Formula & System & Method & Remark & Result \\
\hline
unsupported 12-cation-layer (001) slab cleaved from ferroelectric o-HfO$_{2}$ (Pca21) & polar axis c, with 1 × (OH⁻ added on the positive face and H⁺ added on the negative face) per 26 Å² cell & LDA on r2SCAN+rVV10 geometries & not checked against measurements & surface energy (mean of both faces, relative to the crystal and free H2O at 0 K) 1.37 J/m2; energy relative to the bulk monoclinic (P21/c) phase and free H2O at 0 K 235.0 meV per cation; energy of the crystal that it was cut from relative to the bulk monoclinic (P21/c) phase 48.6 meV per cation \\
M-phase (P21/c) ZrO$_{2}$ (001) film with 6 layers of metal ions and vacuum on both sides & with 1 × (O replaced by 2 Cl) on each face per 27 Å² cell & HSE06 on r2SCAN+rVV10 geometries & not checked against measurements & surface energy (mean of both faces, relative to the crystal and free HCl and H2O at 0 K) 0.64 J/m2; energy relative to the bulk monoclinic (P21/c) phase and free HCl and H2O at 0 K 178.1 meV per cation; energy change from the bare film (per O replaced by 2 Cl, taking up HCl and giving off H2O, negative if favorable) -1.405 eV; magnitude of the difference between its faces' vacuum levels 0.00 eV; change in ionisation energy from the bare film (from the bulk band edge, mean of both faces) 0.77 eV \\
a free-standing (110) film of 6 cation layers cut from tetragonal (P42/nmc) Hf0.5Zr0.5O2 & indexed on a 3.6 × 3.6 × 5.2 Å cell, Hf and Zr in alternate planes, at -1.5% biaxial strain, bare & r2SCAN on r2SCAN+rVV10 geometries & not checked against measurements; it may have no barrier to the lower form; only metastable & surface energy (mean of both faces, relative to the equally strained crystal) 1.81 J/m2; energy relative to the bulk monoclinic (P21/c) phase without strain 623.9 meV per cation; magnitude of the difference between its faces' vacuum levels 0.01 eV \\